At the r2SCAN on HSE06 geometries level, the nitrogen–nitrogen complex (N_O–N_O) in monoclinic zirconium dioxide (No. 14) (charge +1, spin 1/2, on the O site with 3 Zr at a mean 2.09 Å and the O site with 3 Zr at a mean 2.09 Å, about C1 symmetry, nucleus: Zr with 6 O at 2.06 to 2.29 Å and 1 N at 2.21 Å, 2.21 Å from the atom with the most spin) shows a quadrupolar coupling constant of ⁹¹Zr of 20.6 MHz and a Voronoi spin population of the atom of 0.008 electrons.

At the PBEsol on HSE06 geometries level, the strontium–titanium complex (Sr_Hf–Ti_Hf) in HZO (No. 7) (polar orthorhombic phase, Hf and Zr in alternate (001) planes, charge -1, spin 1/2, about C1 symmetry, nucleus: Zr with 7 O at 2.02 to 2.40 Å, 2.1 Å from the atom with the most spin) (remark: this charge is never the stable one) shows a quadrupolar coupling constant of ⁹¹Zr of 26.3 MHz and a Voronoi spin population of the atom of -0.008 electrons.